Computed values

We ran PBEsol on NaLaOsH6 (F-43m) and found that its bulk modulus is 64 GPa.